We ran r2SCAN+rVV10 on rev-vdW-DF2 geometries on an ordered monolayer of the thiol C12H26S (R-SH → RS* + ½ H2, R = dodecyl) on clean Ir(111) (3.93 molecules per nm², 1 per cell) (remark: not checked against measurements) and found that its work function of the bare surface is 5.63 eV. We ran r2SCAN+rVV10 on rev-vdW-DF2 geometries on an ordered monolayer of the carboxylic acid C9H18O2 (R-COOH → RCOO* + ½ H2, R = octyl) on clean Mo(110) (4.09 molecules per nm², 2 per cell) (remark: not checked against measurements) and found that its work function of the bare surface is 4.77 eV. We ran rev-vdW-DF2 on an ordered monolayer of the thiol C18H38S (R-SH → RS* + ½ H2, R = octadecyl) on clean Ag(111) (3.97 molecules per nm², 2 per cell) (remark: not checked against measurements) and found that its work function of the bare surface is 4.80 eV. When an ordered monolayer of the alkyne C14H26 (R-C≡CH → RCC* + ½ H2, R = dodecyl) on clean TiN(100) surface (3.74 molecules per nm², 1 per cell) is calculated with optB88-vdW on rev-vdW-DF2 geometries (remark: not checked against measurements; noisy by about 0.05 eV), the work function of the bare surface is 3.20 eV. When an ordered monolayer of the thiol C7H8S (R-SH → RS* + ½ H2, R = benzyl) on clean Au(111) (3.92 molecules per nm², 2 per cell) is calculated with rev-vdW-DF2 (remark: not checked against measurements; without the herringbone reconstruction), the work function of the bare surface is 5.49 eV. We ran optB88-vdW on rev-vdW-DF2 geometries on an ordered monolayer of the alkyne C10H18 (R-C≡CH → RCC* + ½ H2, R = octyl) on clean Co(0001) (3.81 molecules per nm², 1 per cell) (remark: not checked against measurements; noisy by about 0.05 eV) and found that its work function of the bare surface is 5.23 eV. When an ordered monolayer of the thiol C4H10S (R-SH → RS* + ½ H2, R = butyl) on clean Cu(111) (4.55 molecules per nm², 1 per cell) is calculated with r2SCAN+rVV10 on rev-vdW-DF2 geometries (remark: not checked against measurements), the work function of the bare surface is 4.94 eV. When an ordered monolayer of the alkyne C14H26 (R-C≡CH → RCC* + ½ H2, R = dodecyl) on clean Ru(0001) (3.97 molecules per nm², 1 per cell) is calculated with optB88-vdW on rev-vdW-DF2 geometries (remark: not checked against measurements; noisy by about 0.05 eV), the work function of the bare surface is 5.32 eV.